(11-20)-oriented MgV4GaC2 surface (space group P-6m2, #187), 5.8 Å film | PET-OMAD-S (machine-learned potential) | surface energy γ: 2.67 J/m2
(11-20)-oriented La6Co2Pd surface (space group P-31m, #162), 3.5 Å film | HSE (remark: doubtful: it includes the strain energy of another functional's geometry) | surface energy γ: 0.82 J/m2
(110)-oriented RbAuC2 surface (space group P4/mmm, #123), 6.3 Å film | DFT-LDA (remark: doubtful: it includes the strain energy of another functional's geometry) | surface energy γ: 0.27 J/m2
Ta4Nb3 (space group R-3m, #166) | PET-OMAD-S (machine-learned potential) | cell volume per atom: 17.6 Å³ per atom
HfNb4N5 (space group I4/m, #87), C_N (next to 2 Hf and 4 Nb), 1 in 20 | HSE | N(E) within ~0.4 eV of EF: 0.247 states/eV per atom
(110)-oriented Mo2Pd3 surface (space group I4/mmm, #139), 7.7 Å film | SCAN+rVV10 (remark: doubtful: it includes the strain energy of another functional's geometry) | surface energy γ: 2.56 J/m2
SrCuInS3 (space group Cmcm, #63), Te_S (6-fold site), 1 in 18 | GGA-PBEsol | calculated largest spacing between adjacent energy levels near the Fermi level: 0.388 eV | calculated gap between the highest occupied and lowest unoccupied levels: 0.388 eV
Zr2SiGeO8 (space group I-4m2, #119) | SCAN | formation energy: -3.16 eV per atom
InGa4Sb5 (space group Imm2), (100) surface, 8.8 Å film | SevenNet-l3i5 (machine-learned potential) | surface energy γ: 0.35 J/m2
NaO (space group P63/mmc, #194), Cu_i×, 32-atom cell, O-rich | HSE (remark: doubtful: it includes the strain energy of another functional's geometry) | ΔEf: 2.27 eV
B3P2N (space group Cmcm, #63) | MGGAC | conduction-band effective mass: 0.48 m₀
ordered W0.2Mo0.8Rh (space group P4/mmm, #123), Pd_Rh (site 3 of 3), 20% Pd | optB86b-vdW | N(E) within ~0.4 eV of EF: 0.710 states/eV per atom
(010)-oriented MgSn5Te6 surface (space group C2/m, #12), 19.8 Å film | r²SCAN | CBM depth below vacuum: 4.15 eV
(110)-oriented MnP-type WP surface, 5.6 Å film | r²SCAN | surface energy γ: 2.34 J/m2
(110)-oriented V4Fe5Ga surface (space group P4/mmm, #123), 4.0 Å film | GGA-PBEsol (remark: doubtful) | WF: 4.69 eV
Sr2AuBiO6 (space group C2/m, #12), v_Au×, 50-atom cell | r²SCAN | total magnetic moment per cell: 3 μ_B | maximum site-projected spin moment: 0.604 μ_B
SrZn2F6 (space group C2/m, #12) | HSE | calculated Eg^dir: 7.244 eV
(100)-oriented LaRuFeP2 surface (space group I-4m2, #119), 3.9 Å film | PBEsol+SOC (remark: doubtful: it includes the strain energy of another functional's geometry) | surface energy γ: 1.76 J/m2
(11-20)-oriented LaZnSi surface (space group P63/mmc, #194), 8.3 Å film | r²SCAN+rVV10 | WF: 3.54 eV
ordered GaP0.2Sb0.8 (space group Imm2, #44) | r²SCAN | cell volume per atom: 26.9 Å³ per atom
Ru6ZnSi5 (space group C2/m, #12), Zn_Si× (site 2 of 3), 24-atom cell | HSE | N(E) within ~0.4 eV of EF: 0.268 states/eV per atom
Hf6NiSe2 (space group P31m), neutral Hf vacancy (11-fold site), 27-atom cell, from the pure elements | GGA-PBEsol | ΔEf: 1.75 eV
(101)-oriented LaRhNiSnAs surface (space group P4/nmm, #129), 11.9 Å film | r²SCAN | mean nearest-neighbor separation: 2.549 angstrom | slab thickness d between the centres of the outermost atoms: 10.85 angstrom | shortest interatomic distance: 2.316 angstrom
Ta2NbIn2Se6 (space group C2), Hf substituting for Ta, 1 in 6 | r²SCAN | N(E) within ~0.4 eV of EF: 0.325 states/eV per atom
W6Si3C2N (space group P2, #3) | HSE | cell volume per atom: 12.9 Å³ per atom
La2FeMoCu2Al10 (space group C2) | SevenNet-l3i5 (machine-learned potential) | cell volume per atom: 18.2 Å³ per atom
NbSiSe (space group P4/nmm, #129), nanosheet, 3 layers | DFT-LDA | N(E) within ~0.2 eV of EF: 0.445 states/eV per atom
Ca2Ni (space group Pnma), (010) surface, 7.9 Å film | r²SCAN | mean nearest-neighbor separation: 2.631 angstrom | slab thickness d between the centres of the outermost atoms: 5.993 angstrom | shortest interatomic distance: 2.244 angstrom
zinc-blende InP, Ta_In, 1 in 16 | MACE-MPA-0 (machine-learned potential) | substitution energy E_sub: 0.87 eV
D022 VAl3 (space group I4/mmm) | PET-OMat-S (machine-learned potential) | cell volume per atom: 14.7 Å³ per atom
Si2CGe (space group Pmm2, #25), Sn_Si (site 6 of 6), 1 in 24 | HSE (remark: doubtful: it includes the strain energy of another functional's geometry) | substitution energy E_sub: 1.45 eV
Bi3AsS3 (space group P21/m) | HSE | cell volume per atom: 28.3 Å³ per atom